Simulation summary

4H-SiC, carbon divacancy (V(C)–V(C)), 4H polytype, charge -1, spin 1/2, on the quasi-cubic site of C and the quasi-cubic site of C, about C1 symmetry, nucleus: C with 4 Si at 1.88 to 1.90 Å, 1.88 Å from the atom with the most spin by r2SCAN on HSE06 geometries => local spin population from Voronoi analysis 0.037 electrons
monoclinic GaAl7N8 in Cm, molybdenum in an interstitial position (Mo(i)), chemically ordered alloy by HSE06 (remark: a lower state may be missing; this method missed its lab check on levels) => luminescence band width at 300 K for capture of a hole by the defect with charge +1 0.57 eV